Calculated properties

| compound | space group | case | theory | remark | low-T effective defect formation energy, E_f^eff, for the on-stoichiometry crystal [eV] |
|---|---|---|---|---|---|
| rhodium aluminide | Pm-3m | point defect Al_{i} | PBEsol + dilute-defect thermodynamics | not checked against measurements; a host atom left its site as it relaxed; may not be converged with the cell's size | 8.06 |
| NiSi2 | Fm-3m | Ni vacancy | PBEsol + dilute-defect thermodynamics | not checked against measurements; the real crystal may never be dilute in its defects | 0.78 |
| Rh2Si | Pnma | point defect V_{Rh}, the 4c Rh site whose nearest neighbor is Si at 2.39 Å | r2SCAN + dilute-defect thermodynamics | not checked against measurements | 1.46 |
| MoSi2 | I4/mmm | Mo vacancy | r2SCAN + dilute-defect thermodynamics | not checked against measurements | 2.46 |